Calculated properties

Within PBE, rhodium silicide (RhSi) [Pnma, #62] is found to have a calculated VBM–CBM gap of 0.00 eV.